According to r²SCAN+rVV10//rev-vdW-DF2, CH3CH(CH3)OH adsorbed on Ru(0001) precovered with 2.0 CH2CHCHCH2 per nm² (1.02 nm² cell) (remark: the same calculation in rev-vdW-DF2 missed its lab check on clean surfaces) has an E_ads (negative if bound) of -0.83 eV and a change in adsorbate binding energy from the clean surface (positive = weakened, negative = strengthened) of 0.27 eV.
According to RPBE-D3//r²SCAN+rVV10, HCOOH adsorbed on bare bixbyite In2O3(111) (coverage 0.56 per nm², intact) (remark: at best metastable, as a reacted form is lower in r2SCAN+rVV10; a bond of the surface opens) has an adsorption energy E_ads (negative = exothermic) of -0.53 eV.
At the optB88-vdW//rev-vdW-DF2 level, Al(EtCp) adsorbed on Al/Ru-terminated RuAl(110) (remark: the same calculation in rev-vdW-DF2 missed its lab check) shows an E_ads (negative if bound) of -3.20 eV and a formation energy relative to Al(s), CH4(g) and H2(g) of 4.52 eV.
At the RPBE-D3//r²SCAN+rVV10 level, SiMe4 adsorbed on Ge(100)-(2×1), with one OH and one H on each dimer, and every OH on the same side of the row (coverage 0.78 per nm², intact) (remark: not checked against measurements) shows an adsorption energy E_ads (negative = exothermic) of -0.40 eV.
According to rev-vdW-DF2, NiCp(NO) adsorbed on Ni/Si-terminated NiSi(111) precovered with 7.8 Ni per nm² (1.16 nm² cell) (remark: this method missed its lab check on clean surfaces) has an E_ads (negative if bound) of -3.26 eV.
At the RPBE-D3//r²SCAN+rVV10 level, EtSH adsorbed on bare rutile GeO2(110) (coverage 0.93 per nm², intact) (remark: not checked against measurements; depends on the slab's thickness) shows an adsorption energy E_ads (negative = exothermic) of -1.28 eV.
According to optB88-vdW//rev-vdW-DF2, Rh(hfac)(CO)2 adsorbed on Rh(111) precovered with 5.7 NH per nm² (1.57 nm² cell, hfac: hexafluoroacetylacetonate) (remark: the same calculation in rev-vdW-DF2 missed its lab check on clean surfaces) has an E_ads (negative if bound) of -2.93 eV and a change in adsorbate binding energy from the clean surface (positive = weakened, negative = strengthened) of 0.48 eV.
According to rev-vdW-DF2, SiH2I2 on the Si-terminated tetragonal WSi2(112) surface at an initial O coverage of 12.9 atoms/nm² (1.24 nm² cell) (remark: this method missed its lab check on clean surfaces; the surface itself rearranges; it may split as it lands; may include a further rebuilding of the surface) has an E_ads (negative if bound) of -0.80 eV.
At the rev-vdW-DF2 level, CH3 adsorbed on Si-terminated C54-TiSi2(111) precovered with 10.3 Cl per nm² (1.36 nm² cell) (remark: this method missed its lab check on clean surfaces; the surface itself rearranges; the layer rearranges into a lower form than its reference; an adsorbed state may be short-lived; the layer has a lower arrangement that the search missed; may include a further rebuilding of the surface) shows an E_ads (negative if bound) of -1.86 eV.
According to HSE06-D3//r²SCAN+rVV10, HCOOH adsorbed on bare wurtzite ZnO(10-10) (coverage 0.75 per nm², intact) (remark: at best metastable, as a reacted form is lower in r2SCAN+rVV10) has an adsorption energy E_ads (negative = exothermic) of -1.04 eV.
At the rev-vdW-DF2 level, CH3OH adsorbed on the Mo(321) surface precovered with 10.8 × 10^14 F atoms/cm² (1.11 nm² cell) (remark: this method missed its lab check on clean surfaces) shows an E_ads (negative if bound) of -0.64 eV and a change in adsorbate binding energy from the clean surface (positive = weakened, negative = strengthened) of 0.40 eV.
According to r²SCAN+rVV10//rev-vdW-DF2, adsorbed SiCl4 on the Si-terminated CoSi2(111) slab with a preadsorbed acac coverage of 3.4 nm⁻² (1.49 nm² cell, acac: acetylacetonate) (remark: the same calculation in rev-vdW-DF2 missed its lab check on clean surfaces; the surface itself rearranges; the layer rearranges into a lower form than its reference; the layer has a lower arrangement that the search missed) has an E_ads (negative if bound) of -0.36 eV.
At the r²SCAN+rVV10 level, SiH2(NHtBu)2 adsorbed on bare GaAs(110) (coverage 0.55 per nm², intact) (remark: this method missed its lab check) shows an adsorption energy E_ads (negative = exothermic) of -1.19 eV.
According to ωB97M-V//r²SCAN+rVV10, Zr(NEtMe)4 adsorbed on β-Si3N4(0001) with 6.0 OH and 6.0 NH per nm² (coverage 0.67 per nm², intact) (remark: not checked against measurements; the surface is metastable, as it has a lower form; at best metastable, as a reacted form is lower in r2SCAN+rVV10) has an adsorption energy E_ads (negative = exothermic) of -0.99 eV.
According to RPBE-D3//r²SCAN+rVV10, WCl5 on the fluorinated rutile TiO2(110) surface carrying 5.2 terminal and 5.2 bridging F atoms per nm² (coverage 0.87 per nm², intact) (remark: not checked against measurements; a self-trapped state could be lower; the gap nearly closes, so it's sensitive to the cell and method; depends on the slab's thickness; the surface is metastable, as it has a lower form) has an adsorption energy E_ads (negative = exothermic) of -1.23 eV.
According to optB88-vdW//rev-vdW-DF2, a SiH3Cl adsorbate on Si-terminated Mo3Si(110) bearing 7.4 Br atoms nm⁻² (1.35 nm² cell) (remark: the same calculation in rev-vdW-DF2 missed its lab check on clean surfaces) has an E_ads (negative if bound) of -0.34 eV.